compound  symmetry  functional  electron λ_mfp (300 K, r2SCAN) [nm]
rhombohedral Na3BaSrN  R3m, #160  phonons alone in r2SCAN, at 300 K  21.3